{"formula": "Y6CSe3S2", "sg": "C2/m", "xc": "r2SCAN", "average Bader volume of Y [Å^3]": 15.4, "average Bader volume of C [Å^3]": 22.1, "average Bader volume of Se [Å^3]": 31.2, "average Bader volume of S [Å^3]": 26.8}
{"formula": "Ca3NiIn3Sn2", "sg": "P-62m, no. 189", "xc": "r2SCAN", "free-carrier plasma energy without interband screening [eV]": 3.21, "lowest principal unscreened plasma frequency [eV]": 3.14, "lowest plasmon frequency [eV]": 12.18, "−ε′/ε″ (633 nm)": 0.25, "solar absorptance of an opaque sample [%]": 43, "light transmittance τv of a 10 nm layer [%]": 23}